Calculated properties

[HSE06 ΔSCF on r2SCAN geometries] bromellite (BeO), V_O defect, charge 0, atom: Be with 3 O at 1.65 to 1.66 Å, 1.6 Å from the defect (remark: such values missed their lab check, which had only other elements): Be 1s core-level binding energy shift from the defect-free crystal = -0.48 eV